{"formula": "IrNi₂PtSi₂", "sg": "P3m1", "xc": "SCAN", "volume [Å³/atom]": 12.8}
{"formula": "Sb2S3", "sg": "P-3m1", "xc": "HSE06+D3", "theoretical band gap [eV]": 0.97, "observed": "Sb2S3 (Pnma): band gap 1.62 eV"}
{"formula": "Lu₂Mn₃NiSi₄", "sg": "C222", "xc": "PBEsol+DMFT", "largest lasting moment of a d shell in the paramagnet [μB]": 1.716, "largest instantaneous moment of a d shell [μB]": 2.459}
{"formula": "AgHfZr", "sg": "P4/nmm", "xc": "GGA-PBEsol", "elastic constant C33 [GPa]": 146.7, "elastic constant C44 [GPa]": 63.60, "Drude plasma energy (mean over directions) [eV]": 4.177, "Drude plasma energy (in the basal plane) [eV]": 4.426, "Drude plasma energy (along c) [eV]": 3.627, "resistivity times mean free path, ρλ (mean over directions) [10⁻¹⁶ Ω m²]": 11.97}
{"formula": "A-gadolinium sesquioxide", "case": "+3.38% shear strain between [1-100] and [0001]", "xc": "PBEsol+SOC", "largest spin moment on one atom [μB]": 6.736, "largest orbital moment on one atom, in size [μB]": 0.016}
{"formula": "L11 PtCu", "sg": "R-3m", "case": "+4.5% biaxial strain in the (11-20) plane, other dimensions held", "xc": "DFT-LDA", "density of states within about 0.2 eV of the Fermi level [states/eV per atom]": 0.480, "mean Fermi velocity [10⁵ m/s]": 6.877}
{"formula": "BrClSr", "sg": "R3̄m", "case": "+0.5% biaxial strain in the (11-20) plane", "xc": "r2SCAN+D3(BJ)-ATM", "theoretical smallest direct gap [eV]": 5.446}
{"formula": "FePt5", "sg": "Cmmm", "xc": "GGA-PBEsol", "lowest optical phonon at the zone centre (negative if imaginary) [cm⁻¹]": 99.07}
{"formula": "boron monophosphide", "sg": "P6₃/mmc", "xc": "vdW-DF3-opt2", "formation energy [eV/atom]": 0.74, "observed": "BP (cubic, F-43m): formation enthalpy -27.6 kcal/mol, or -0.598 eV/atom (298 K)"}
{"formula": "Ga2AlAs3", "sg": "P31m", "xc": "GGA-PBEsol", "remark": "doubtful", "mean electronic relative permittivity": 11.85, "mean lattice thermal conductivity at 300 K [W/(m K)]": 26.73, "lattice thermal conductivity across the c axis at 300 K [W/(m K)]": 27.07, "lattice thermal conductivity along the c axis at 300 K [W/(m K)]": 26.05, "mean lattice thermal conductivity at 300 K with a single isotope of each element [W/(m K)]": 27.05, "long-wavelength refractive index (mean over directions)": 3.442}
{"formula": "AgHS", "sg": "Aem2", "xc": "r2SCAN+D3(BJ)", "remark": "without LO-TO splitting", "highest zone-center phonon frequency [cm-1]": 2426}
{"formula": "Au₂GaY₃", "sg": "P4/mmm", "case": "+1.5% uniaxial strain along [100]", "xc": "MACE-MPA-0 (machine-learned potential)", "volume [Å³/atom]": 23.5}
{"formula": "B3PAsSb", "sg": "Cm", "case": "-1.6% uniaxial strain along [100]", "xc": "HSE", "theoretical smallest direct gap [eV]": 1.730}
{"formula": "AlGaN₂", "sg": "R3m", "xc": "GGA-PBEsol", "mean electron effective mass [m_e]": 0.23}
{"formula": "AlAs₂In₃Sb₂", "sg": "Cmm2", "case": "+1% uniaxial strain along [010], other dimensions held", "xc": "CAM-B3LYP", "theoretical band gap [eV]": 2.68}
{"formula": "Hf2NbC2", "sg": "R-3m", "xc": "GGA-PBEsol", "Drude plasma energy (mean over directions) [eV]": 3.781, "Drude plasma energy (in the basal plane) [eV]": 3.786, "Drude plasma energy (along c) [eV]": 3.772, "resistivity times mean free path, ρλ (mean over directions) [10⁻¹⁶ Ω m²]": 12.70, "resistivity times mean free path, ρλ (in the basal plane) [10⁻¹⁶ Ω m²]": 12.00, "resistivity times mean free path, ρλ (along c) [10⁻¹⁶ Ω m²]": 14.40}